crystal; space group; theory; minimum over directions of the lattice thermal conductivity κ_l at 300 K from r2SCAN Boltzmann transport [W m⁻¹ K⁻¹]; average frequency-normalised phonon linewidth at 300 K (Boltzmann transport, r2SCAN) [%]; max-to-min anisotropy ratio of the phonon thermal conductivity at 300 K from r²SCAN BTE calculations; Λ_50 at 300 K (phonon BTE, r2SCAN) [nm]; mean κ_lat at 300 K with no phonon–isotope scattering (r2SCAN phonon BTE) [W m⁻¹ K⁻¹]; largest eigenvalue of κ_lat (r2SCAN, phonon BTE, T = 300 K) [W m⁻¹ K⁻¹]
K4ZnP2; R-3m; r2SCAN+rVV10; 1.42; 4.3; 1.20; 16.4; 1.61; 1.69